Task: estimate the SevenNet-0 (machine-learned potential) result for CdBe₆S₇ (space group R3m).
Answer: bulk elastic modulus 86 GPa

Task: estimate the PET-OMat-S+D3(BJ) (machine-learned potential) result for Au₂AsPSe₈ (space group P1).
Answer: bulk elastic modulus 18 GPa

Task: estimate the HSE06 result for WRh (space group P4/nmm).
Answer: bulk elastic modulus 307 GPa

Q: What does SevenNet-0 (machine-learned potential) give for CsLiZrF₆ (space group P312)?
A: The bulk elastic modulus is 22 GPa.

Task: estimate the PBEsol result for yttrium niobate (YNbO₄) (space group P2/c).
Answer: bulk elastic modulus 161 GPa

Q: What does PBEsol give for Sr₅Te₃SSe (space group Cm)?
A: The bulk elastic modulus is 40 GPa.

Task: estimate the PBEsol result for Rh₂Sn₃Ge (space group Fmm2).
Answer: bulk elastic modulus 131 GPa

Task: estimate the MACE-MPA-0 (machine-learned potential) result for BaCa₂Ag (space group P4/mmm).
Answer: bulk elastic modulus 19 GPa

Q: What does PBEsol give for Lu₂AgC (space group R3̄m)?
A: The bulk elastic modulus is 88 GPa.

Task: estimate the PET-MAD-S 1.6 (machine-learned potential) result for Na₂SrS₂ (space group P3̄m1).
Answer: bulk elastic modulus 40 GPa

Q: What does HSE06 give for MgZrZn (space group P4/nmm)?
A: The bulk elastic modulus is 65 GPa.

Task: estimate the PBEsol result for V₃CN₂ (space group Ima2).
Answer: bulk elastic modulus 297 GPa

Task: estimate the rev-vdW-DF2 result for BaPdTe (space group P6̄m2).
Answer: bulk elastic modulus 52 GPa

Q: What does PET-OMat-S (machine-learned potential) give for GaMg₂Ge (space group R3m)?
A: The bulk elastic modulus is 42 GPa.

Task: estimate the r2SCAN result for SrPtBi2 (space group Cmmm).
Answer: bulk elastic modulus 53 GPa

Q: What does PET-OMat-S (machine-learned potential) give for CaMnCoP2 (space group I-4m2)?
A: The bulk elastic modulus is 74 GPa.